{"compound": "Si(111), with one Cl on each top Si atom", "system": "etch step (*Si)3SiCl + HF(g) → (*Si)3SiF + HCl(g) (HF replacing Cl), 1.15 nm² cell", "method": "HSE06-D3(BJ)//r2SCAN+rVV10", "remark": "not checked against measurements", "adsorption energy of the pre-reaction complex (negative if exothermic) [eV]": -0.13, "reaction energy from separated reactants to separated products [eV]": -0.02, "ΔE (separated reactants → adsorbed products) [eV]": -0.24, "desorption energy E_des of the volatile product [eV]": 0.22}